Computed values

orthorhombic Ir3In6Te (Fmm2) | RPBE (remark: +0.63 eV and +0.58 eV on other faces) | O adsorption energy (RPBE): 0.90 eV
trigonal Ba23ZnSb8(BO3)8 (P3m1) | HSEsol | computed Eg^SOC: 1.49 eV | calculated density: 5.06 g cm⁻³ | ΔE vs. competing phases: 21 meV atom⁻¹